Calculated properties

| Formula | Case | Functional | Remark | Fermi-referenced Ta 4f7/2 XPS binding energy calibrated to a single measured peak [eV] |
|---|---|---|---|---|
| distorted cubic TaN(100) without adsorbates | surface Ta atom (bonded to 5 N, and to F of the adsorbate; 0.5 Å below the adsorbate-free surface's top heavy atom) beside reacted HF (split into F (on Ta) and H (on Ta)), coverage 0.65 per nm² | PBEsol ΔSCF on r2SCAN+rVV10 geometries | its lab check passed, but had no case like this; the thin slab distorts; the surface is metastable, as it has a lower form; the slab is probably too thin, so it may be 0.4 eV off; its calibration, in a metal, may not carry over; other products may be lower | 24.12 |